[vdW-DF-cx] Ca3CdF8 [Pm-3m]: energy of mixing from CaF2 and CdF2 in the Fm-3m structure = -3.106 meV/atom
[BEEF-vdW] cubic CaCd3F8 [Pm-3m, #221]: energy of mixing from CaF2 and CdF2 in the Fm-3m structure = 0.988 meV/atom
[DFT-LDA] CaCdF4 [P4/mmm]: energy of mixing from CaF2 and CdF2 in the Fm-3m structure = 3.859 meV/atom